Computed values

Formula, Symmetry, Theory, ε_misfit on Ni(001) (best match with symmetry retained) [%], Minimal coincident interface area (MCIA) with Ni(001) at 2% tolerance [Å²], Misfit strain for the best simple symmetry-preserving match to Ni(001) [%], Epitaxial strain on Ni(001) (best simple match) [%]
Co2KS2, I4/mmm, r²SCAN, 5.3, 54, 5.3, 5.3